compound; space group; case; functional; formation energy [eV per atom]
PtGeO3; Pmma; spin-paired calculation; r²SCAN; -1.10